Q: What does harmonic transition-state theory on rev-vdW-DF2 give for the reaction Mo(PhEt)2* → Mo(cyclo[C(CHCH3)CHCHCHCHCH])(PhEt)* + H* on Mo(110) precovered with 4.6 H per nm² (1.75 nm² cell, PhEt: ethylbenzene) (remark: this method missed its lab check on clean surfaces' barriers; may be too fast, as any rise to the separated fragments isn't counted)?
A: The log10 of the forward rate constant in s⁻¹ at 200 °C is 12.0, the log10 of the forward rate constant in s⁻¹ at 300 °C is 12.2 and the log10 of the forward rate constant in s⁻¹ at 400 °C is 12.4.

Q: What does harmonic transition-state theory on rev-vdW-DF2 give for CH₃NC(CH₃)NCH(ads) → CH₃CNCH₃(ads) + HCN(ads) on Ru(10-11) (remark: this method missed its lab check on barriers)?
A: The log10 of the forward rate constant in s⁻¹ at 200 °C is 6.9, the log10 of the forward rate constant in s⁻¹ at 300 °C is 7.9, the log10 of the forward rate constant in s⁻¹ at 400 °C is 8.6 and the log10(k_rev/s⁻¹) at 300 °C, per site at unit coverages is 3.3.